First-principles data

Calculations on near-interface oxygen vacancy in a-La₂O₃/a-SiO₂ (within a-SiO₂, 4.6 Å beyond interface 2, first shell of 2 Si) with TASK (remark: one site in one model; the same calculation in HSE06 missed its lab check) yield an ε(0/-2) − E_VBM, a-La₂O₃ of 4.36 eV.